Calculations on ordered CdS0.8Se0.2 (space group R3m) with vdW-DF-C09 yield a calculated smallest direct gap of 0.781 eV. Calculations on CdHg3STe3 (space group Pmm2) with PET-MAD-S 1.6 (machine-learned potential) yield a bulk modulus of 42 GPa. Calculations on Bi3 Sb1 Te6 (space group R3m) (+0.5% biaxial strain in the (001) plane) with GFN1-xTB (tight binding) yield a volume of 30.4 Å³ per atom. With DFT-r2SCAN, we obtain for an atomically thin sheet of Te2 W1 a mean in-plane Young's modulus of the sheet of 91.93 N/m. Calculations on L10 NiPt (space group P4/mmm) with PET-OMat-S (machine-learned potential) yield an elastic constant C44 of 111.6 GPa, a Poisson's ratio (Hill average) of 0.323, a longitudinal speed of sound in a polycrystal of 4.531 km/s, a transverse speed of sound in a polycrystal of 2.316 km/s and an elastic Debye temperature of 325.9 K. Calculations on Ir2 Ni1 (space group P-3m1) with WC yield a density of states within about 0.2 eV of the Fermi level of 1.318 states/eV per atom and a mean Fermi velocity of 3.893 10⁵ m/s. With r2SCAN+D3(BJ), we obtain for B7 Ga1 N8 (space group Imm2) a volume of 9.7 Å³ per atom. Calculations on ZrTa2C3 (space group P21/m) with DFT-PBEsol yield a volume of 11.5 Å³ per atom. With GFN1-xTB (tight binding), we obtain for InGa2P3 (space group Imm2) an elastic Debye temperature of 341.6 K. With PET-OMAD-S (machine-learned potential), we obtain for ordered In0.8Ga0.2P0.2As0.8 (space group I4mm) a volume of 21.4 Å³ per atom. Calculations on Co1 Hf1 O3 (space group R3c) with MACE-MPA-0 (machine-learned potential) yield a bulk modulus of 164 GPa. With MACE-MPA-0 (machine-learned potential), we obtain for La3 Sc1 (space group Imm2) (-1.2% uniaxial strain along [010]) a volume of 33.6 Å³ per atom. With optB86b-vdW, we obtain for B2 Ga1 N2 Sb1 (space group Cm) (on the lattice of AlB2N2Sb) (remark: doubtful) a density of states within about 0.2 eV of the Fermi level of 0.164 states/eV per atom. Calculations on Co3 Fe4 Ni1 (space group Im-3m) (-1% uniaxial strain along [111]) with PET-OMat-S (machine-learned potential) yield a volume of 11.4 Å³ per atom. With PBEsol+U, we obtain for O6 Pb1 Sr1 Ti2 (space group Pmm2) (remark: doubtful) a hole mass (harmonic mean over directions) of 1.394 m_e. With DFT-PBEsol, we obtain for Pd2GeAl (space group C222) a volume of 15.1 Å³ per atom. With DFT-PBE, we obtain for KGdMo2O6 (space group P4/mmm) a formation energy of -2.25 eV per atom. Calculations on Ni1 Pt3 Si4 (space group Pm) with SevenNet-0 (machine-learned potential) yield a shear modulus (Hill average) of 34.65 GPa and a Young's modulus (Hill average) of 97.07 GPa. With DFT-r2SCAN, we obtain for an atomically thin sheet of S1 Se1 Sn1 (+1.2% biaxial strain in its plane) an energy relative to the unstrained cell of 3.059 meV/atom and a mean in-plane stress, positive in tension of 1.044 N/m. With DFT-HSE06, we obtain for a sheet of Ge2SbAlS5 (+1.6% biaxial strain in its plane) a calculated smallest direct gap of 1.034 eV. With DFT-r2SCAN, we obtain for La1 Na1 O6 Sn2 (space group I-42m) a volume of 12.9 Å³ per atom. With DFT-r2SCAN, we obtain for Ni1 O6 Sr2 Te1 (space group I4/m) (remark: not the ground state) a lattice constant a of 5.550 Å, a lattice constant c of 8.031 Å, a density of 6.143 g/cm³, a mean distance to the nearest neighbour of 2.071 Å, a shortest distance from Sr to its first shell of neighbours of 2.591 Å and a longest distance from Sr to its first shell of neighbours of 2.776 Å. As measured, Ni1 O6 Sr2 Te1 (monoclinic distorted perovskite, C2/m) has a density of 6.15 g/cm³ (X-ray density, X-ray diffraction). With rigid-ion Morse (force field), we obtain for ordered Mg0.2Zn0.8O (space group I-4m2) (+1% biaxial strain in the (110) plane) a volume of 11.8 Å³ per atom. With DFT-PBEsol, we obtain for O6 Ru1 Sr2 Zr1 (space group P4/mmm) (-1.5% uniaxial strain along [001], other dimensions held) a mean distance to the nearest neighbour of 2.137 Å, a shortest distance from Ru to its first shell of neighbours of 1.968 Å and a longest distance from Ru to its first shell of neighbours of 1.968 Å. With DFT-PBE, we obtain for an atomically thin sheet of Sc2 Se1 Te2 (+2% uniaxial strain in its plane, at right angles to a shortest lattice vector) an ionization energy of 5.35 eV. With DFT-PBE, we obtain for cubic perovskite RbPbI3 (remark: without LO-TO splitting) a highest zone-center phonon of 71 cm⁻¹. With DFT-PBE, we obtain for Pb4 S1 Se4 Zn1 (space group I4mm) an electron effective mass of 0.23 electron masses. With WC, we obtain for C1 N2 Nb1 Ti2 (space group Immm) (remark: doubtful: it includes the strain energy of another functional's geometry) a formation energy of -1.59 eV per atom. With LAK, we obtain for Ni1 Ru1 (space group R-3m) a density of states within about 0.2 eV of the Fermi level of 1.402 states/eV per atom and a mean Fermi velocity of 3.311 10⁵ m/s. Calculations on ordered ReS1.5Te0.5 (space group P3m1) with PBE+D3(BJ) yield a formation energy of -0.26 eV per atom. Calculations on Br2 I1 Rb1 Sn1 (space group P4/mmm) with PBE+SOC yield a lowest optical phonon at the zone centre (negative if imaginary) of -33.23 cm⁻¹. With DFT-PBEsol, we obtain for Ca1 Hf1 Rb2 Se4 (space group C2/m) a volume of 28.3 Å³ per atom.